PET-OMat-S (machine-learned potential) predicts that ordered Na0.5Li0.5BaBi (P-62m) has a lowest zone-center optical phonon frequency (negative if imaginary) of 42.87 1/cm.